Calculated properties

## Tb3CuGeSe7 (P6_3)
r²SCAN results
electron density of states mass: 0.85 m_e
effective density of conduction states at 300 K: 2e+19 per cm³
distance to the next conduction band: 0.45 eV
hole mass: 0.93 m_e
hole density of states mass: 1.7 m_e
effective density of valence states at 300 K: 5.6e+19 per cm³